compound & space group & case & functional & remark & electron effective mass [mₑ] \\
\hline
K$_{2}$HgF$_{2}$Cl$_{2}$ & I4/mmm & - & vdW-DF2 & - & 0.61 \\
sodium gold bromide NaAuBr$_{2}$ & R-3m & at 1 GPa & WC & - & 0.23 \\
lithium niobium oxide LiNbO$_{2}$ & P6$_{3}$/mmc & under biaxial strain of +3% in the (0001) plane & GGA-PBE & doubtful & 0.70 \\
ZrSi2O6 & C222 & at 4.5 GPa & LAK & - & 0.56 \\
ordered Ge$_{1.5}$Si$_{1.5}$N$_{4}$ & C2 & under biaxial strain of -2% in the (010) plane & GGA-PBEsol & - & 0.43 \\
Zn$_{2}$As$_{2}$O$_{7}$ & C2/m & - & GGA-PBE & - & 0.27 \\
gallium sulfide GaS & R3m & +3.6% strain along [0001], no Poisson relaxation & PBE+D3(BJ) & doubtful & 0.48 \\
cesium platinum selenide CsPt$_{2}$Se$_{3}$ & R-3m & ε$_{biax}$ = +2% in the (10-10) plane, all other strains zero & LDA & doubtful & 0.36 \\
cubic perovskite BaZrO$_{3}$ & - & under biaxial strain of -3% in the (001) plane & RPBE & - & 0.51 \\
ordered In$_{0.2}$Ga$_{0.4}$Al$_{0.4}$As & Cm & +2% strain along [010], no Poisson relaxation & GGA-PBEsol & - & 0.03 \\
lanthanum titanium tantalum oxide LaTiTaO$_{6}$ & Pna2$_{1}$ & under biaxial strain of -0.75% in the (001) plane & GGA-PBE & doubtful & 1.96 \\
orthorhombic SrSnO3 & Pnma & - & RPBE & - & 0.41 \\